First-principles data

Q: What does PET-OMat-S (machine-learned potential) give for LuScGa6N8 in C2/m, #12?
A: The cell volume per atom is 10.6 Å^3/atom.

Task: estimate the revPBE+D3(BJ) result for ZnSnPAs in Pmm2, #25 (uniaxial [010] strain of -0.5%).
Answer: cell volume per atom 23.3 Å^3/atom